Calculated properties

DFT (PBEsol) gives a (100)-oriented film of Mo4Zr (t_film ≈ 7 Å, surface ∥ parent {210}_cubic, outermost Mo → W) a density of states N(E) averaged over approximately E_F ± 0.2 eV of 0.889 states/eV per atom.
v2-sregTM gives CuSiAsS (R3m) (remark: doubtful: the gap is so narrow that the bands may be inverted) a harmonic mean of the directional hole effective masses of 0.373 m_0.
HSE06 hybrid DFT predicts that N substituting for O (N_O) in TaLaBa2O6 (No. 148) (1 of 18 replaced) has a calculated maximum gap around the Fermi energy of 2.004 eV, a calculated HOMO-LUMO energy gap ΔE_HL of 2.004 eV, a total spin magnetic moment of the cell of 1 μB and a max. atomic spin moment m_s of 0.698 μB.
r2SCAN+rVV10 predicts that InHgTeI (No. 156) has an atomic volume of 36 Å³/atom.
r2SCAN+rVV10 predicts that Ti2CrIr (Fm-3m) has a density of states N(E) averaged over approximately E_F ± 0.2 eV of 0.653 states/eV per atom, a Fermi-surface average of v_F of 3.592 10⁵ m/s, a spin polarisation near the Fermi level of -77.73 % and a max. atomic spin moment m_s of 1.740 μB.
r2SCAN+rVV10 predicts that the (10-10) surface plane of ZnNi2Co (No. 166) (slab thickness = 5.8 Å) has a magnetic moment of 0.8 μB/atom.
N12-SX predicts that the (100) surface plane of Al2Ga3InP6 (No. 5) (slab thickness = 11.7 Å) has an ionization energy of 5.9 eV.
r2SCAN meta-GGA predicts that Se substituting for P (Se_P) (site 3 of 4) in Al3InP2As2 (No. 160) (x_Se = 25%) has a cell parameter a of 4.012 angstrom, a c-axis length of 81.37 angstrom, an average distance from the dopant site to its 4 nearest neighbors of 2.688 angstrom and a volumetric strain based on volume per atom of 2.925 %.